## CdZn$_6$O$_7$ in Imm2, ε$_{biax}$ = +2.4% in the (010) plane
LDA results
remark: doubtful: the gap is so narrow that the bands may be inverted
m$_e$*: 0.07 mₑ

## AlGa2P3 in I-4m2, +3% biaxial strain in the (001) plane, other dimensions held
PBEsol results
m$_e$*: 0.34 mₑ